DFT results

Q: What does PBEsol give for a neutral selenium monovacancy in clausthalite (lead selenide) (simulation box of 32 atoms)?
A: The mean outward shift of the defect site's first shell of neighbours is 0.001 Å and the largest shift of a host atom is 0.001 Å.

Task: estimate the PBEsol result for a neutral oxygen monovacancy (site 5 of 8) in Al₂TaVO₈ (space group Cm, No. 8) (simulation box of 36 atoms).
Answer: mean outward shift of the defect site's first shell of neighbours 0.369 Å and largest shift of a host atom 0.509 Å

Q: What does PBE give for a neutral N vacancy (site 1 of 6) in GaAl2N3 (space group Cm) (36-atom cell)?
A: The mean outward shift of the defect site's first shell of neighbours is -0.052 Å and the largest shift of a host atom is 0.137 Å.

Task: estimate the PBEsol result for a neutral oxygen monovacancy (next to 2 Ge and 1 Si) in GeSiO₄ (space group Cmmm, No. 65) (-1.5% biaxial strain in the (001) plane ({001} in the parent tetragonal cell), 24-atom supercell).
Answer: mean outward shift of the defect site's first shell of neighbours -0.091 Å and largest shift of a host atom 0.178 Å

Q: What does PBEsol give for a neutral oxygen monovacancy (next to 2 Al and 2 In) in InAlO₃ (space group R32, No. 155) (simulation box of 40 atoms)?
A: The mean outward shift of the defect site's first shell of neighbours is -0.094 Å and the largest shift of a host atom is 0.366 Å.

Q: What does r2SCAN give for a neutral Co vacancy in Co3NiSi8 (space group Pm-3m) (24-atom cell)?
A: The mean outward shift of the defect site's first shell of neighbours is -0.020 Å and the largest shift of a host atom is 0.022 Å.

Q: What does PBE+D3(BJ) give for a neutral Se vacancy (6-fold site) in Sb2Se2Te (space group R3m) (35-atom cell)?
A: The mean outward shift of the defect site's first shell of neighbours is -0.141 Å and the largest shift of a host atom is 0.340 Å.

Task: estimate the PBE result for a neutral Nb vacancy in δ′-NbN (space group P63/mmc) (36-atom cell).
Answer: mean outward shift of the defect site's first shell of neighbours 0.092 Å and largest shift of a host atom 0.111 Å